Simulation summary

When a gain peak (mostly the symmetric O-C stretch of CH bonded to two O) in the infrared difference spectrum (after less before, reacting groups only, field normal to the surface, 20 cm-1 line width) of the step O-HfCl3* + HCOOH → O-HfCl2(O2CH)* + HCl (earlier: HfCl4 binds at O-H and loses Cl as HCl) on α-cristobalite SiO$_{2}$(101) with a single-silanol density of 4.9 nm⁻² (supercell cross-section 1.6 nm²) is calculated with r2SCAN+rVV10 (remark: such values missed their lab check in r2SCAN+rVV10; the product may have lower forms), the harmonic wavenumber is 1383 cm-1.